First-principles data

## InGaZnO4 (amorphous, quench rate = 3 K/ps), Zn atom (bonded to 4 O at 1.88 to 2.10 Å), defect-free, melt-quenched sample 4
HSE06 on r²SCAN geometries results
remark: such values missed their lab check; a learned potential made the glass
quadrupole coupling C_Q of ⁶⁷Zn: 35.5 MHz